First-principles data

crystal & system & method & remark & ⁶⁹Ga A-tensor eigenvalue of least magnitude [MHz] & intermediate-magnitude principal value of the ⁶⁹Ga hyperfine tensor [MHz] & largest-magnitude principal value of the ⁶⁹Ga hyperfine tensor [MHz] \\
\hline
wurtzite gallium nitride & Sc–F defect pair (Sc(Ga)–F(i)), charge 0, spin 1/2, about Cs symmetry, nucleus: Ga with 4 N at 1.89 to 1.96 Å, 1.89 Å from the atom with the most spin & HSE06 & this charge is never the stable one; the isotropic part lacks core polarization & -97.5 & -105 & -107 \\